Computed values

* Mo2RuIrO8 (P2/m): r2SCAN meta-GGA ΔHf -1.58 eV/atom
* Mg5ZnO6, slab cut parallel to the (100) plane, with a thickness of about 13 Å: DFT (PBEsol) lattice parameter a 2.989 Å, b 5.970 Å, mean nearest-neighbour (NN) spacing 2.098 Å, height difference Δz between the highest and lowest atoms 10.66 Å